First-principles data

At the DFT-r2SCAN level, Fe2Co3Al (Cmmm, orthorhombic) shows a volume of 11 Å³ per atom.
At the r²SCAN+rVV10 level, CsCl2F (R3m, rhombohedral) shows a volume of 27 Å³ per atom.